crystal, symmetry, method, remark, result
AlCLuO, P3m1, r²SCAN, -, density 7.51 g/cm³; energy above competing phases 6 meV/atom; cohesive energy 6.47 eV/atom
K2O2Sn, P212121, r²SCAN, -, calculated band gap 2.7 eV
La4N2O2Se, R3m, r²SCAN, -, magnetic moment 0.0 μB/atom
Fr4CdP2, Pnnm, HSE, -, calculated least direct gap 0.98 eV
K4O12SrU3, Im-3m, r²SCAN+rVV10, without LO-TO splitting, highest zone-center phonon 796 cm-1
Br3Rb, P21, r²SCAN+rVV10, -, volume 35 Å³/atom
Al3B8Nb, P6/mmm, GGA-PBEsol, -, formation energy -0.2 eV/atom
Ta2Se, P4/nmm, r²SCAN, -, width of the hyperbolic range of photon energy 0.00 eV; chroma C* 6; lightness L* 73; redness a* 4; yellowness b* 4; least plasma energy over polarisations 1.71 eV
orthorhombic InS, -, r²SCAN+rVV10, -, calculated Kane energy of the transition across the least direct gap 4.13 eV; calculated height of the onset of absorption above the band gap 0.60 eV
F2GeO, C2/c, r²SCAN+D4, -, calculated band gap 3.4 eV
As2Ba2O2Zn3, I4/mmm, r²SCAN, -, density 6.26 g/cm³; energy above competing phases 6 meV/atom; cohesive energy 3.68 eV/atom
matlockite-type BaClF, -, r²SCAN, -, magnetic moment 0.0 μB/atom